DFT results

When Sn on Hf's site next to W on Hf's site in monoclinic HfO2 (space group P21/c) (charge -2, spin 1, about C1 symmetry, nucleus: W with 7 O at 1.97 to 2.21 Å, part of the defect and with the most spin) is calculated with PBEsol on HSE06 geometries, the Voronoi spin population of the atom is 1.334 electrons.